Calculated properties

Task: estimate the PBE result for Pb₂MnBa (space group I4/mmm) (remark: not the ground state).
Answer: density 7.543 g/cm³, mean distance to the nearest neighbour 3.141 Å, lattice constant a 4.696 Å, lattice constant c 24.22 Å and mean distance from the Ba site to its 12 nearest neighbours 3.772 Å